{"compound": "HCO on Mo(321) with 10.8 preadsorbed F atoms per nm²", "system": "1.11 nm² of surface per periodic cell", "method": "rev-vdW-DF2", "remark": "the layer rearranges into a higher form than its reference, and a lower one may exist", "shortest adsorbate-to-substrate C–Mo bond distance [Å]": 2.13, "shortest adsorbate-to-substrate O–Mo bond distance [Å]": 2.07, "C–H bond length in the adsorbate [Å]": 1.11, "C–O bond length in the adsorbate [Å]": 1.38}